amorphous indium gallium oxide with an atomic In:Ga ratio of 2:1, In atom (bonded to 4 O; 2.97 Å from the defect) at an O vacancy (charge +2; the missing O was bonded to 4 In; nearest metals In at 2.3 Å, In at 2.4 Å, In at 2.5 Å, In at 2.8 Å and In at 3.0 Å) by r2SCAN meta-GGA (remark: such values missed their lab check, which had only other elements; a learned potential made the glass) -> ¹¹⁵In NMR quadrupolar coupling parameter C_Q 246 MHz, η (EFG) 0.57
1 ML H(fcc)/Ru(0001), Hf atom (in C12H33HfN4, which has no bond to the surface; bonded to 4 N) of reacted Hf(NEtMe)4 (turned into C12H33HfN4 (with H from the slab, with no bond to the surface)), θ = 0.63 nm⁻² by r2SCAN ΔSCF on r2SCAN+rVV10 geometries (remark: not checked against measurements; other products may be lower; a charge-transfer final state, so the main line may lie higher; less sure for a transition metal in a compound) -> core-level Hf 4f7/2 binding-energy shift (relative to Hf bonded to 4 N in gaseous Hf(NEtMe)4, after adding the adsorbate-free surface's work function) 1.11 eV, final-state (screening) part of the Hf 4f7/2 shift (relative to Hf bonded to 4 N in gaseous Hf(NEtMe)4, after adding the adsorbate-free surface's work function) -1.47 eV
4H-silicon carbide, B on the Si site adjacent to O at an interstitial site, 4H structure, net charge -1, Cs-symmetric geometry by RPBE at r2SCAN's lattice -> bond length r(B–O) in the defect centre 1.443 Å, bond length r(O–C) in the defect centre 1.422 Å
β-silicon nitride, Hf on the Si site adjacent to a vacancy on the N sublattice, charge 0, spin 1/2, on the N site with 3 Si at a mean 1.73 Å, about Cs symmetry, nucleus: Si with 3 N at 1.75 Å, 2.76 Å from the atom with the most spin by PBEsol on HSE06 geometries (remark: the isotropic part lacks core polarization) -> ²⁹Si a_iso -328 MHz, anisotropic part b of the silicon-29 hyperfine interaction (where A∥ = a + 2b) -20.2 MHz